Calculated properties

With ωB97M-V//ωB97X-D3(BJ), we obtain for gaseous Fe(acac) (name: (acetylacetonato)iron) (remark: not checked against measurements) an anion vertical detachment energy of 0.82 eV.

Calculations on gaseous RhCp(CO) (name: carbonyl(cyclopentadienyl)rhodium) with ωB97M-V//ωB97X-D3(BJ) (remark: not checked against measurements) yield an anion vertical detachment energy of 1.83 eV.